Computed values

Calculations on a substitutional P impurity at the C site in 4H-silicon carbide (4H structure, charge state +1, at the carbon site coordinated by 4 silicon atoms at 1.89 Å) with r²SCAN (remark: such values missed their lab check) yield an initial-state C 1s BE shift vs. the perfect crystal (avg. of 9 atoms, 3.1 Å from defect center) of 0.46 eV and an initial-state C 1s BE shift vs. the perfect crystal (avg. of 3 atoms, 3.2 Å from defect center) of 0.48 eV.